substitutional N on the O site in amorphous In-Zn-O (In:Zn = 1:2), at the oxygen position bound to zinc at 1.92, 1.99 and 2.06 Å and to indium at 2.28 Å before defect formation / HSE06 (relaxed in HSE06) (remark: a learned potential made the glass; not checked against measurements, and a related check on crystals missed; one site in one model) / U_eff: -0.38 eV
substitutional Si on the C site near the SiO2/4H-SiC(11-20) interface, 0.3 Å into the 4H-SiC from interface 2, at a site bonded to 1 O + 3 Si / TASK (remark: one site in one model; includes a wider rearrangement of the stack; its depth differs with its charge; the same calculation in HSE06 missed its lab check) / effective correlation energy U (negative for negative-U behavior), charge state +1: 0.46 eV / effective correlation energy U (negative for negative-U behavior), charge state 0: 2.91 eV / effective correlation energy U (negative for negative-U behavior), charge state -1: -1.39 eV
V_O near the a-SiO2/a-InGaZnO4 interface, 2.2 Å from interface 2 in a-InGaZnO4, coordinated by 1 Ga and 2 Zn / r2SCAN (remark: one site in one model; the defect moves or rebonds away from this site; not converged with the cell's size; an unsure charge correction; a lower structure may be missing; the same calculation in HSE06 missed its lab check) / effective correlation energy U (negative for negative-U behavior), charge state +1: -0.99 eV
interstitial H near the interface of amorphous Al2O3 on amorphous InGa3Zn2O8, 0.6 Å into the amorphous InGa3Zn2O8 from interface 1, bonded to 1 O at charge +1, bonded to 1 Ga + 1 Zn at charge -1 / HISS (remark: one site in one model; the H stays a proton, with its electrons on the stack's own atoms; not converged with the cell's size; its depth differs with its charge; the same calculation in HSE06 missed its lab check) / effective correlation energy U (negative for negative-U behavior), charge state 0: -2.89 eV
interstitial H near the a-Al2O3/a-In3GaZn2O8 interface, 2.8 Å from interface 1 in a-In3GaZn2O8, bonded to 1 O for q = +1 and to 1 In + 1 Zn for q = -1 / HISS (remark: one site in one model; its depth differs with its charge; the same calculation in HSE06 missed its lab check) / effective correlation energy U (negative for negative-U behavior), charge state 0: -3.78 eV
substitutional N on the O site in amorphous In-Zn-O (In:Zn = 2:1), at an O site with original In–O bond lengths of 2.04, 2.05 and 2.11 Å / HSE06 (relaxed in HSE06) (remark: a learned potential made the glass; not checked against measurements, and a related check on crystals missed; one site in one model; includes a lasting rearrangement of the glass) / U_eff: 0.21 eV
interstitial H near the SiO2/Si0.75Ge0.25(110) interface, with the Si0.75Ge0.25 strained to Si, within amorphous SiO2, 5.2 Å off interface 2, attached to 1 O in charge state q = +1, to 1 Si in charge state q = -1 / r2SCAN (remark: one site in one model; its depth differs with its charge; the same calculation in HSE06 missed its lab check) / effective correlation energy U (negative for negative-U behavior), charge state 0: -1.23 eV
O_i in a-In-Ga-Zn-O (In:Ga:Zn = 4:1:1), site that forms a peroxide in charge state 0, with one O bonded to In at 2.16 and 2.18 Å and the other to Zn at 2.07 Å and In at 2.32 and 2.40 Å / HSE06 (remark: a learned potential made the glass; not checked against measurements, and a related check on crystals missed; a single hole may be bound too weakly; one site in one model) / U_eff: -0.84 eV
self-trapped holes (a peroxide at charge +2) in amorphous In-Ga oxide (In:Ga = 3:1), on atoms within a few Å of an O site at the top of the valence band, originally bonded to In at 2.02 Å, In at 2.05 Å, In at 2.10 Å / HSE06 (relaxed in HSE06) (remark: a learned potential made the glass; not checked against measurements, and a related check on crystals missed; one site in one model) / U_eff: -0.79 eV
O-vacancy defect near the interface between SiO2 and Si(110), interface 2, depth 4.7 Å into a-SiO2, 2 silicon neighbors / TASK (remark: one site in one model; the same calculation in HSE06 missed its lab check) / effective correlation energy U (negative for negative-U behavior), charge state +1: -3.12 eV
interstitial O in amorphous In-Ga-Zn oxide (In:Ga:Zn = 2:3:1), at a site where it rests at charge 0 as a peroxide ion, with O bonded to In at 2.13 Å, In at 2.19 Å, and O bonded to Ga at 2.00 Å, Zn at 2.01 Å / HISS (remark: a learned potential made the glass; not checked against measurements, and a related check on crystals missed; a single hole may be bound too weakly; one site in one model) / U_eff: -1.94 eV
oxygen interstitial in a-InGaZnO4, at a site where it rests at charge 0 as a peroxide ion, with O bonded to In at 2.12 Å, In at 2.16 Å, and O bonded to In at 2.11 Å / DD-PBE0 (remark: a learned potential made the glass; not checked against measurements, and a related check on crystals missed; a single hole may be bound too weakly; one site in one model) / U_eff: -0.32 eV
interstitial O near the a-Al2O3/a-InGaZnO4 interface, 1.5 Å from interface 1 in a-InGaZnO4, bonded to 1 O for q = +2 and to 1 Al + 1 Ga for q = -2 / TASK (remark: one site in one model; includes a wider rearrangement of the stack; not converged with the cell's size; the same calculation in HSE06 missed its lab check) / effective correlation energy U (negative for negative-U behavior), charge state +1: 0.59 eV
substitutional N at the O site in a-InGaZnO with In:Ga:Zn = 1:2:1, O site, first coordination shell in the undefected structure: 2 Ga (1.82, 1.87 Å) + 1 In (2.08 Å) / DD-PBE0 (remark: a learned potential made the glass; not checked against measurements, and a related check on crystals missed; a single hole may be bound too weakly; one site in one model) / U_eff: 1.11 eV
N on O's site in amorphous In-Ga-Zn oxide (In:Ga:Zn = 2:1:3), at an O site originally bonded to Zn at 1.98 Å, Zn at 2.08 Å, In at 2.17 Å, In at 2.22 Å / r2SCAN (remark: a learned potential made the glass; not checked against measurements, and a related check on crystals missed; a single hole may be bound too weakly; one site in one model) / U_eff: 0.49 eV
O-vacancy defect near the Hf0.5Zr0.5O2(100) (orthorhombic)/SiO2 (amorphous) interface, distance from interface 1 into o-Hf0.5Zr0.5O2: 1.8 Å, site bonded to 2 hafnium and 1 zirconium atoms / r2SCAN (remark: one site in one model; the same calculation in HSE06 missed its lab check) / effective correlation energy U (negative for negative-U behavior), charge state 0: 1.11 eV / effective correlation energy U (negative for negative-U behavior), charge state -1: -0.20 eV
O_i in a-In-Ga-Zn-O (In:Ga:Zn = 1:3:6), at a site where it rests at charge 0 as a peroxide ion, with O bonded to Ga at 2.25 Å, In at 2.27 Å, and O bonded to Ga at 1.92 Å, Zn at 2.03 Å, Zn at 2.27 Å / DD-PBE0 (remark: a learned potential made the glass; not checked against measurements, and a related check on crystals missed; a single hole may be bound too weakly; one site in one model) / U_eff: -0.68 eV
O_i in a-In-Ga-Zn-O (In:Ga:Zn = 2:1:1), at a site where it rests at charge 0 as a peroxide ion, with O bonded to Zn at 2.06 Å, In at 2.18 Å, In at 2.40 Å, and O bonded to In at 2.16 Å, In at 2.19 Å, Zn at 2.28 Å / HSE06 (remark: a learned potential made the glass; not checked against measurements, and a related check on crystals missed; a single hole may be bound too weakly; one site in one model) / U_eff: -0.61 eV
oxygen interstitial in a-Ga2O3, peroxo species when q = 0, r(O–Ga) = 1.95, 2.01 Å and, for the partner atom, r(O′–Ga) = 2.02, 2.13 Å / r2SCAN (remark: a learned potential made the glass; not checked against measurements, and a related check on crystals missed; a single hole may be bound too weakly; one site in one model) / U_eff: -0.82 eV
V_O near the a-Al2O3/a-SiO2 interface, interface 1, depth 2.6 Å into a-Al2O3, 3 aluminum neighbors / r2SCAN (remark: one site in one model; a nearby site is lower; a lower state of another sort isn't counted; not converged with the cell's size; a lower structure may be missing; the same calculation in HSE06 missed its lab check) / effective correlation energy U (negative for negative-U behavior), charge state +1: 1.19 eV
O_i in a-In-Ga-Zn-O (In:Ga:Zn = 1:3:2), peroxo site, q = 0 geometry: d(O–Ga) = 1.87 Å, d(O–Zn) = 2.06 and 2.44 Å, d(O′–Zn) = 1.94 and 1.99 Å / DD-PBE0 (remark: a learned potential made the glass; not checked against measurements, and a related check on crystals missed; a single hole may be bound too weakly; one site in one model) / U_eff: -1.46 eV
a Ga dangling bond (backed by three N) near the interface of Si3N4 on the polar faces of GaN, 0.6 Å into the GaN from interface 1, the Ga face, (0001), of GaN against Si3N4 / HSE06 (remark: one site in one model; this method failed its lab check on Si and SiC) / effective correlation energy U (negative for negative-U behavior), charge state 0: 0.55 eV
an O vacancy near the interface of ZrO2/SiO2 on Si(001), 2.2 Å into the amorphous SiO2 from interface 1, the upper (001) face of Si against SiO2, at a site bonded to 2 Si / r2SCAN (remark: one site in one model; not converged with the cell's size; the same calculation in HSE06 missed its lab check) / effective correlation energy U (negative for negative-U behavior), charge state +1: 0.02 eV
a Si dangling bond (backed by two Si and one O) near the interface of HfO2/SiO2 on Si(001), 0.5 Å into the Si from interface 4, the lower (001) face of Si against SiO2 / TASK (remark: one site in one model; the same calculation in HSE06 failed its lab check) / effective correlation energy U (negative for negative-U behavior), charge state 0: 1.00 eV
substitutional N on the O site in amorphous In-Zn-O (In:Zn = 5:1), oxygen position formerly bound to one zinc (1.93 Å) and two indium atoms (2.10, 2.14 Å) / HISS (remark: a learned potential made the glass; not checked against measurements, and a related check on crystals missed; a single hole may be bound too weakly; one site in one model) / U_eff: -0.05 eV
O_i in a-In-Ga-Zn-O (In:Ga:Zn = 3:1:1), site with a peroxide local minimum at q = 0, O–cation distances 2.11 Å (In) and 2.11 Å (In) at one end, 2.06 Å (Zn) and 2.15 Å (In) at the other / DD-PBE0 (remark: a learned potential made the glass; not checked against measurements, and a related check on crystals missed; a single hole may be bound too weakly; one site in one model; a lower form of another sort isn't counted) / U_eff: -1.50 eV
peroxide state of self-trapped holes (charge +2) in amorphous In-Zn oxide with cation ratio In:Zn = 1:1, on atoms up to a few Å from a valence-band-edge O atom initially bound to Zn at 1.90 and 1.92 Å and to In at 2.13 Å / r2SCAN (remark: a learned potential made the glass; not checked against measurements, and a related check on crystals missed; a single hole may be bound too weakly; one site in one model; includes a lasting rearrangement of the glass; the holes would rather be in the valence band) / U_eff: 0.21 eV
+2 charged peroxide defect (self-trapped holes) in amorphous indium gallium zinc oxide (In:Ga:Zn = 3:1:2), on atoms up to a few Å from an O site at the VB top, whose original bonds measured 1.93, 1.95 and 2.12 Å to Zn and 2.22 Å to In / DD-PBE0 (remark: a learned potential made the glass; not checked against measurements, and a related check on crystals missed; a single hole may be bound too weakly; one site in one model) / U_eff: 0.00 eV
substitutional N at the O site in a-InGaZnO with In:Ga:Zn = 1:1:4, at an O position whose bonds to Zn were 1.99, 2.03, 2.04 and 2.09 Å long before the defect was created / HISS (remark: a learned potential made the glass; not checked against measurements, and a related check on crystals missed; a single hole may be bound too weakly; one site in one model) / U_eff: 0.04 eV
interstitial O2 molecule in amorphous In-Ga-Zn oxide (In:Ga:Zn = 3:2:1), site next to a void, relaxing at q = 0 to triplet O2 with no O–metal bonds / HSE06 (relaxed in HSE06) (remark: a learned potential made the glass; not checked against measurements, and a related check on crystals missed; one site in one model) / U_eff: 0.22 eV
oxygen interstitial in a-In2O3, at a site where it rests at charge 0 as a peroxide ion, with O bonded to In at 2.24 Å, In at 2.37 Å, In at 2.47 Å, and O bonded to In at 2.28 Å, In at 2.29 Å, In at 2.31 Å / r2SCAN (remark: a learned potential made the glass; not checked against measurements, and a related check on crystals missed; a single hole may be bound too weakly; one site in one model) / U_eff: -0.27 eV
interstitial molecular O2 in amorphous indium zinc oxide (In:Zn = 1:5), site next to a void, relaxing at q = 0 to triplet O2 with one O–Zn bond of 2.27 Å and no metal bond on the other O / HSE06 (remark: a learned potential made the glass; not checked against measurements, and a related check on crystals missed; one site in one model) / U_eff: -0.05 eV